a Si vacancy near the interface of SiO2 on Si(111), 4.7 Å into the Si from interface 2, at a site bonded to 4 Si / TASK (remark: one site in one model; one charge is only metastable; a nearby site is lower; a lower state of another sort isn't counted; includes a wider rearrangement of the stack; its rebonding leaves an atom further out short of a bond; not converged with the cell's size; the same calculation in HSE06 missed its lab check) / energy of the +2/+1 charge transition level above the valence-band maximum of silicon -0.73 eV